Calculated properties

[SG4] In5AlAs3PSb2 (Pm): excess enthalpy over a mechanical mixture of Pm In5AlP4Sb2 and Pm In5AlAs4Sb2 = 0.956 meV atom⁻¹